Calculated properties

When trigonal ScCoP (P31m) is calculated with PBEsol+DMFT, the largest persistent d-electron local moment in the paramagnet is 0.450 Bohr magnetons and the max. instantaneous d moment is 1.452 Bohr magnetons. We ran PBEsol+DMFT on Fe3Co4 (I4/mmm) and found that its largest persistent d-electron local moment in the paramagnet is 2.279 Bohr magnetons and its max. instantaneous d moment is 2.593 Bohr magnetons. When tetragonal Ta<sub>2</sub>VO<sub>6</sub> (P4<sub>2</sub>/mnm) is calculated with PBEsol+DMFT (remark: not the ground state), the largest persistent d-electron local moment in the paramagnet is 2.893 Bohr magnetons and the max. instantaneous d moment is 2.995 Bohr magnetons. We ran PBEsol+DMFT on a (110)-oriented surface of tetragonal CoAg<sub>2</sub>Al<sub>2</sub> (I4mm) (slab thickness = 14.6 Å) and found that its largest persistent d-electron local moment in the paramagnet is 0.998 Bohr magnetons, its max. instantaneous d moment is 1.602 Bohr magnetons and its quasiparticle mass enhancement is 1.971.